First-principles data

| formula | case | functional | remark | polarization switching barrier [meV per formula unit] | E_reversed − E_initial (dopants fixed in place) [meV per formula unit] | spontaneous polarization Ps (half the switched charge along c) [μC/cm²] | spontaneous polarisation normal to the film surface, Ps,⊥ [μC/cm²] |
|---|---|---|---|---|---|---|---|
| o-ZrO2 (Pca2₁, polar) with 1.56% of O sites vacant and uncompensated | (111) film, 0% biaxial strain, Zr32O63 supercell, uniform polarization reversal via the tetragonal phase | r2SCAN+rVV10 | not checked against measurements | 41.5 | 0.1 | 54.6 | 31.9 |